Computed values

r2SCAN+D3(BJ) predicts that InSbTe3 (Cmm2) has an E_form of -0.2 eV atom⁻¹.